Simulation summary

Task: estimate the HSE06 on r2SCAN geometries result for an O atom (bonded to 1 In, 1 Ga and 1 Zn; 3.97 Å from the defect) at interstitial H (charge +1; as a hydroxyl; nearest metals Zn at 2.3 Å, Ga at 2.4 Å, Zn at 2.4 Å, In at 2.6 Å and Zn at 2.7 Å) in amorphous InGaZnO4 (cooled at 3 K/ps) (remark: such values missed their lab check; a learned potential made the glass).
Answer: C_Q(¹⁷O) 3.62 MHz